Computed values

r2SCAN+rVV10 gives the reaction Ru(dmbd)(CO)3 → Ru(dmbd)(CO)2* + CO (Ru(dmbd)(CO)3 = tricarbonyl(2,3-dimethylbutadiene)ruthenium) on bare a-HfO<sub>2</sub> (supercell area of 1.19 nm²) (remark: this method missed its lab check on barriers; a lower path may exist; one patch of a glass that a learned potential made) an activation energy from the adsorbed state of 1.32 eV and a transition-state level, with the zero of energy at the separated reactants of -0.05 eV.

optB88-vdW//r2SCAN+rVV10 predicts that the reaction CH3S* + H2 → MeSH + H* at a full inhibitor layer of methanethiol (bound by MeSH → CH3S* + ½ H2; 6.2 per nm²) on TiN(100) (clean surface) (supercell area of 1.78 nm²) (remark: r2SCAN+rVV10 missed its lab check on layers' densities and losses) has an activation energy from the adsorbed state of 0.99 eV, a transition-state level, with the zero of energy at the separated reactants of 0.90 eV, a reaction energy before product desorption, relative to the separated reactants of 0.60 eV, a ΔE<sub>rxn</sub> (separated reactants → separated products) of 1.60 eV and a desorption energy of the gaseous by-product of 0.99 eV.

HSE06-D3(BJ)//r2SCAN+rVV10 gives the reaction N-H* + MoOCl4 → N-MoCl4(OH)* on α-cristobalite SiO2(101) with 4.9 NH2 per nm² (1.63 nm² cell) (remark: r2SCAN+rVV10 missed its lab check on barriers; other bonds change too; the saddle may be that of another motion; the slab has a lower form; the surface is metastable, as it has a lower form) an activation energy from the adsorbed state of 1.59 eV and a transition-state level, with the zero of energy at the separated reactants of 0.23 eV.